Formula & Theory & Remark & log10 of the forward rate coefficient in s⁻¹ at 200 °C & log10 of the forward rate coefficient in s⁻¹ at 300 °C & log10 of the forward rate coefficient in s⁻¹ at 400 °C & log10(k$_{rev}$/s⁻¹) at 300 °C, per site at unit coverages \\
\hline
Cl loss from adsorbed MoOCl to give MoO* and Cl* on β-Mo$_2$N(001) with Mo/N termination & harmonic transition-state theory on optB88-vdW//rev-vdW-DF2 & the same calculation in rev-vdW-DF2 missed its lab check on barriers; the saddle has no imaginary mode on a rigid slab & 2.0 & 4.0 & 5.3 & 11.2 \\